With r2SCAN+rVV10, we obtain for the band of the O-H stretch of hydrogen-bonded OH bonded to two Hf (3 modes per cell) at the reacting site before the step O-H* + TiCl4 → O-TiCl3* + HCl on HfO2(-111) (monoclinic, hydroxylated, terminal OH 2.3/nm², bridging OH 2.3/nm²) (1.3 nm² surface cell) (remark: such values missed their lab check in r2SCAN+rVV10) a harmonic wavenumber of the band's lowest mode of 3109 cm-1 and a harmonic wavenumber of the band's highest mode of 3114 cm-1. With r2SCAN+rVV10, we obtain for the band of the antisymmetric C-H stretch of CH3 bonded to O (2 modes per cell) at the reacting site after the step O-HfCl3* + MeOH → O-HfCl2(OMe)* + HCl (earlier: HfCl4 binds at O-H and loses Cl as HCl) on α-cristobalite SiO2(101) with a single-silanol density of 4.9 nm⁻² (1.6 nm² surface cell) (remark: such values missed their lab check in r2SCAN+rVV10; the product may have lower forms) a harmonic wavenumber of the band's lowest mode of 3084 cm-1 and a harmonic wavenumber of the band's highest mode of 3088 cm-1. With r2SCAN+rVV10, we obtain for the band of the symmetric C-H stretch of CH3 bonded to N (5 modes per cell) at the reacting site after the step O-H* + Hf(NMe2)4 → O-Hf(NMe2)3* + HNMe2 on AlN(10-10), with one OH on each top Al and one H on each top N (0.9 nm² cell) (remark: noisy force constants; the product may have lower forms) a harmonic wavenumber of the band's lowest mode of 2888 cm-1, a harmonic wavenumber of the band's highest mode of 2925 cm-1, a harmonic wavenumber (as seen by a field normal to the surface) of 2920 cm-1 and a harmonic wavenumber (as seen by a field parallel to the surface) of 2904 cm-1. With r2SCAN+rVV10, we obtain for the band of the in-plane vibration of H bonded to three Mo (mixed with the up-and-down vibration of H bonded to three Mo; 2 modes per cell) at the reacting site after the step SiH4 → SiH3* + H* on Mo(110) with no preadsorbed species (1.1 nm² surface cell) (remark: such values missed their lab check in r2SCAN+rVV10; the product may have lower forms) a harmonic wavenumber of the band's lowest mode of 760 cm-1 and a harmonic wavenumber of the band's highest mode of 780 cm-1. With r2SCAN+rVV10, we obtain for the band of the symmetric C-H stretch of CH3 bonded to N (2 modes per cell) at the reacting site after the step N-Hf(NH2)(NMe2)2* + NH3 → N-Hf(NH2)2(NMe2)* + HNMe2 (earlier: Hf(NMe2)4 binds at N-H and loses NMe2 as HNMe2, then NH3 replaces the grafted group's NMe2 with NH2, releasing HNMe2) on β-Si3N4(0001) covered with NH2 (6.0 nm⁻²) and NH (6.0 nm⁻²) (1.5 nm² surface cell) (remark: such values missed their lab check in r2SCAN+rVV10; the product may have lower forms) a harmonic wavenumber of the band's lowest mode of 2900 cm-1 and a harmonic wavenumber of the band's highest mode of 2919 cm-1. With r2SCAN+rVV10, we obtain for the band of the rock of CH3 bonded to C (mixed with the twist of CH2 bonded to C and Ir; twist of CH2 bonded to C and Zn; the highest in wavenumber of 3 such; 2 modes per cell) at the reacting site before the step ZnEt* → Zn* + Et* (earlier: ZnEt2 dissociates at its bond to Et) on bare Ir(111) (1.0 nm² cell) (remark: such values missed their lab check in r2SCAN+rVV10; noisy force constants) a harmonic wavenumber of the band's lowest mode of 1228 cm-1 and a harmonic wavenumber of the band's highest mode of 1236 cm-1. With r2SCAN+rVV10, we obtain for the band of the rock of CH3 bonded to C (the 2nd highest in wavenumber of 3 such; 2 modes per cell) at the reacting site before the step O-H* + O-SiH2(NHtBu)* → (O)2SiH2* + tBuNH2 (earlier: SiH2(NHtBu)2 binds at O-H and loses NHtBu as tBuNH2) on amorphous InGaZnO4 surface with 6.9 OH groups per nm² (1.2 nm² surface cell) (remark: such values missed their lab check in r2SCAN+rVV10; one small patch, and a learned potential made the glass) a harmonic wavenumber of the band's lowest mode of 1047 cm-1 and a harmonic wavenumber of the band's highest mode of 1059 cm-1. Calculations on the band of the antisymmetric deformation of CH3 bonded to Si (mixed with the antisymmetric deformation of CH3 bonded to N; 6 modes per cell) at the reacting site after the step SiMe3(NMe2) → SiMe3* + NMe2* on Ag(111) with no preadsorbed species (1.2 nm² surface cell) with r2SCAN+rVV10 (remark: such values missed their lab check in r2SCAN+rVV10; the product may have lower forms) yield a harmonic wavenumber of the band's lowest mode of 1416 cm-1 and a harmonic wavenumber of the band's highest mode of 1444 cm-1.